rigid-ion Morse (force field) gives normal spinel magnesium orthostannate a bulk modulus B of 148 GPa.
r2SCAN predicts that the (110) surface of Ti3Pd5 (P4/mmm) (7.0 Å film) has a work function Φ of 4.4 eV.